DFT results

compound, symmetry, case, functional, remark, result
"nitrogen-doped polar orthorhombic Hf₀.₅Zr₀.₅O₂ (space group Pca2_1), N on 3.12% of anion sites, compensating V_O on 1.56% of O sites", -, "(111) film, biaxial strain ε = +2%, one quasi-random cation arrangement in a Hf₁₆Zr₁₆O₆₁N₂ cell", r2SCAN+rVV10, -, effective coordination number of Hf 6.6; average length of bonds to Hf 2.145 Å; effective coordination number of Zr 6.5; average length of bonds to Zr 2.152 Å; effective coordination number of O 3.4; average length of bonds to O 2.149 Å
Os2Al3, I4/mmm, "free-standing 0.44 nm thick (110) film, 2 atomic layers", RPBE on rescaled r2SCAN geometries, this method missed its lab check on elements' work functions, work function Φ 4.43 eV
"dimer-reconstructed Si₀.₅Ge₀.₅(100) bearing OH on Si and H on Ge in all dimers, in an alternating left-right pattern along the row", -, "Si atom (in C3H9Si; bonded to 3 C, and to O of the surface) of reacted SiHMe3 (split into C3H10OSi (with OH from the slab, with no bond to the surface) and H (on Si)), 0.82 nm⁻² coverage", HSE06 ΔSCF on r2SCAN+rVV10 geometries, "its lab check passed, but had no case like this; one random arrangement of the alloy; other products may be lower", "Si 2p3/2 BE (vs. E_vac of the adsorbate-free surface, one-point calibration to experiment) 105.19 eV; ΔBE(Si 2p3/2) vs. the substrate peak 1.46 eV"
bare wurtzite ZnO(10-10), -, "C atom (in C6H14N; bonded to H, N and 2 C; one of 2 alike) of the adsorbed product of the step SiH3* → SiH2* + H* (earlier: SiH3(NiPr2) dissociates at its bond to NiPr2), coverage 0.75 per nm²", r2SCAN ΔSCF on r2SCAN+rVV10 geometries, not checked against measurements; the product may have lower forms, "core-level C 1s binding-energy shift (relative to C bonded to H, N and 2 C in gaseous SiH3(NiPr2)) -1.32 eV; initial-state part of the C 1s shift (relative to C bonded to H, N and 2 C in gaseous SiH3(NiPr2)) -0.04 eV; final-state (screening) part of the C 1s shift (relative to C bonded to H, N and 2 C in gaseous SiH3(NiPr2)) -1.28 eV"
niobium diboride, #191, "vacancy-assisted Os migration, substituting for Nb, as a complex with a vacant Nb site", optB86b-vdW on r2SCAN geometries, not checked against measurements; activation energies built on it missed their lab check, "migration energy in the (001) plane 4.57 eV; Em (3D), upper bound 7.45 eV; E_saddle,max (solute hops) − E_min (solute–vacancy pair) 2.76 eV"
zirconium silicate, #141, "(La_Zr + Vac_O) complex, charge -2, spin 1/2, about Cs symmetry, nucleus: Si with 3 O at 1.69 to 1.72 Å, 3.03 Å from the atom with the most spin", PBEsol on HSE06 geometries, the isotropic part lacks core polarization, ²⁹Si a_iso -101 MHz; ²⁹Si anisotropic HFCC A_aniso (A∥ = A_iso + 2A_aniso) -6.54 MHz
"hydroxylated monoclinic HfO2(-111), with 2.3 terminal OH and 2.3 bridging OH per nm²", -, "band of the Mo-O stretch of O bonded to Mo (the lower in wavenumber of 2 such; one mode per cell) at the reacting site after the step O-H* + MoOCl4 → O-MoOCl3* + HCl, 1.3 nm² cell", rev-vdW-DF2, "not checked against measurements; other bonds also changed, which the equation doesn't show; the product may have lower forms", IR intensity per cell with the field normal to the surface 20 km/mol
MoS2, -, "recoiling Mo atom, 2H polytype, bonded to 6 S, 150-atom cell at 0 K, at r2SCAN+rVV10's lattice, kicked about 3° off the line of one of its bonds, away from that neighbour, 42° from pointing at a bonded neighbour, 47° from the c axis, on a line that passes 1.3 Å from the S atom 3.8 Å ahead, one trajectory after a recoil of 27.1 eV", HSE06 on r2SCAN geometries, not checked against measurements, max. PE over trajectory frames (perfect lattice taken as zero) 21.53 eV
carbon, #227, "Pd_C defect, charge 0, spin 1, about C3v symmetry, nucleus: C with 4 C at 1.52 to 1.55 Å, 3.87 Å from the atom with the most spin, mean of 3 alike", DD-PBE0 on HSE06 geometries, -, A_iso(¹³C) 9.97 MHz; b(¹³C) (where A∥ = a + 2b) 1.21 MHz; net spin within the atom's Voronoi cell 0.018 electrons
a-InZnO (In:Zn = 2:1), -, "O atom (bonded to 2 In; to 2 In and 1 Zn without the defect; 1.55 Å from the defect) at an O vacancy holding two H (charge +2; as one H on metal and a hydroxyl; the missing O was bonded to 2 In and 2 Zn; nearest metals Zn at 2.2 Å, In at 2.2 Å, Zn at 2.3 Å, In at 2.6 Å and In at 2.9 Å)", r²SCAN, "not checked against measurements; a learned potential made the glass; includes a lasting rearrangement of the glass; without the cell's charged background, about 0.2 eV higher per unit of positive charge; with the core hole its sign may differ", "O 1s binding energy shift in the initial-state approximation, relative to the O mean in the pristine film -0.14 eV; O 1s binding energy shift in the initial-state approximation, relative to the same atom without the defect -0.02 eV"
pristine Cu(100), -, "surface Cu atom (bonded to 8 Cu, and to O of the adsorbate; 0.1 Å above the adsorbate-free surface's top heavy atom; one of 2 alike) beside intact adsorbed H2O2, 0.99 nm⁻² coverage", RPBE ΔSCF on r2SCAN+rVV10 geometries, "at best metastable, as a reacted form is lower", "Cu 2p3/2 BE (vs. EF, one-point calibration to experiment) 932.40 eV; ΔBE(Cu 2p3/2) vs. the substrate peak -0.41 eV"
hexagonal gallium nitride, -, "(B_Ga + Fe_Ga) complex, charge -1, spin 2, about C1 symmetry, nucleus: Ga with 4 N at 1.91 to 1.97 Å, 3.19 Å from the atom with the most spin", PBEsol on HSE06 geometries, -, ⁶⁹Ga nuclear quadrupole coupling eQV_zz/h -10.7 MHz; net spin within the atom's Voronoi cell 0.012 electrons
saddle point for the gas-phase GeH₄ + PH₃ → GeH₃PH₂ + H₂ protonolysis reaction, -, singlet reaction channel, ωB97X-D3(BJ), -, magnitude of the imaginary wavenumber 1678 1/cm; overall charge on the first reactant's atoms by Hirshfeld (stockholder) partitioning -0.05 e
a-InZnO (In:Zn = 1:1), -, "Zn atom (neighbours O at 1.94, 2.03 and 2.03 Å; H at 1.68 Å; nearest metal In at 2.94 Å; 1.68 Å from the defect) at an O vacancy holding one H (charge 0; as H on metal; the missing O was bonded to 2 In and 1 Zn; nearest metals Zn at 1.9 Å, In at 2.1 Å, In at 2.9 Å, In at 3.2 Å and In at 3.4 Å)", LAK on r2SCAN geometries, a learned potential made the glass; it may ionize in a larger cell; this form is never the stable one in HSE06, s-like net spin within the atom's PAW radius 0.005 electrons; p component of the local spin magnetization in the PAW sphere 0.006 electrons; on-site d spin population (PAW sphere) 0.003 electrons
interstitial H in amorphous In-W oxide (In:W = 14:1), -, 156-atom sample no. 4, HISS + transition-state theory with r2SCAN prefactors, "a learned potential made the glass; the activation energy is too high, to judge by measurements on In-Ga-Zn oxides", "log₁₀ Dq (cm² s⁻¹), q = +1, at 100 °C -16.6; log₁₀ Dq (cm² s⁻¹), q = +1, at 200 °C -13.6; log₁₀ Dq (cm² s⁻¹), q = +1, at 300 °C -11.6; log₁₀ Dq (cm² s⁻¹), q = +1, at 400 °C -10.3"
the gas-phase ion-pair formation e⁻ + Zr(NH2)2(NMe2) → Zr(NH2)2⁻ + NMe2⁺ (rearranged) + e⁻, -, -, r2SCAN-D4//ωB97X-D3(BJ), not checked against measurements, "Eth (thermochemical, 0 K) 9.47 eV"
h-boron nitride, #194, "(C_B + C_N) complex, at the measured lattice, charge -1, spin 1/2, about C2v symmetry, nucleus: B with 3 N at 1.42 to 1.45 Å, 4.35 Å from the atom with the most spin, mean of 2 alike", r2SCAN on HSE06 geometries, -, e²qQ/h for ¹¹B 3.64 MHz; net spin within the atom's Voronoi cell 0.019 electrons
a-InGaZnO (In:Ga:Zn = 2:3:1), -, "O atom (bonded to 2 In, 1 Ga and 1 Zn; 2.76 Å from the defect) at an O vacancy holding two H (charge 0; as two H on metals; the missing O was bonded to 1 In and 2 Ga; nearest metals Ga at 2.0 Å, In at 2.1 Å, Ga at 2.5 Å, In at 3.0 Å and Ga at 3.4 Å)", HSE06 on r2SCAN geometries, such values missed their lab check; a learned potential made the glass, ¹⁷O quadrupole coupling C_Q (eQV_zz/h) 5.01 MHz
GaP (space group F-43m) doped with 7.7×10²⁰ cm⁻³ S occupying 3.12% of the P sublattice, -, "periodically doped with neutral impurities, r2SCAN cell parameters from before doping", r²SCAN, the same calculation in HSE06 missed its lab check, "SOC-induced change in the optical effective mass (undoped host, rigid-band approximation, same electron concentration) 0.0 %"
cubic gallium arsenide, -, "(Be_Ga + Vac_Ga) complex, total magnetic moment 2 μB for q = -2 and 1 μB for q = -3", r²SCAN, the pair isn't bound at some charges, "ΔQ (-2/-3) 2.02 amu^½ Å; max. atomic displacement, -2/-3 0.10 Å"
β-gallium oxide, -, "(Mg_Ga + S_O) complex, ground-state configuration in each charge state", DD-r2SCAN, not checked against measurements, "lowest eigenvalue of the elastic dipole tensor in charge state +1, with the Fermi level at the VBM (positive for lattice expansion) 6.5 eV; intermediate principal value of the elastic dipole tensor (positive = expansive) for charge state +1, Fermi level at the VBM 18.7 eV; largest eigenvalue of the defect force-dipole tensor at charge +1, with the Fermi level at the valence band edge (positive when the defect expands the lattice) 22.8 eV"
a-InGaO (In:Ga = 1:2), -, "O atom (bonded to 1 In and 2 Ga; 3.55 Å from the defect) at interstitial H (charge -1; as H on metal; nearest metals Ga at 1.5 Å, Ga at 2.5 Å, Ga at 3.0 Å, Ga at 3.1 Å and Ga at 3.3 Å)", LAK on r2SCAN geometries, such values missed their lab check; a learned potential made the glass; usually not the lowest form at this charge, ¹⁷O quadrupole coupling C_Q (eQV_zz/h) 5.28 MHz
the gas-phase ligand exchange AlH(CH3CH(CH3)O)(CH3) + BH3 → AlH2(CH3CH(CH3)O) + BH2CH3, -, -, PW6B95-D3(BJ)//ωB97X-D3(BJ), not checked against measurements, 298 K reaction enthalpy -10.2 kJ mol⁻¹
4H-silicon carbide, -, "Ca_Si defect, 4H, k site of the Si sublattice, charge state -1 with S = 1/2, near-Cs symmetry", DD-PBE0 on HSE06 geometries, -, total spin-up minus spin-down population of the C atoms 0.90 electrons; total spin-up minus spin-down population of the Ca atoms 0.07 electrons; total spin-up minus spin-down population of the Si atoms 0.04 electrons